Formula & Case & Functional & Remark & Si···N separation of the attacked centre and the guest molecule's N [Å] \\
\hline
hydrogenated amorphous silicon carbonitride (SiCN:H) with 39% H (modelled as Si36N22C28H54) & reaction Si-H + NH3 → Si-NH2 + H2 of one molecule with one Si-H bond, at one 1.49 Å bond picked as typical, with the attacked Si bonded to 2 H and 2 C, and the leaving H to 1 Si, in the product & r²SCAN+rVV10 & the glass is a bond-switching model & 1.73 \\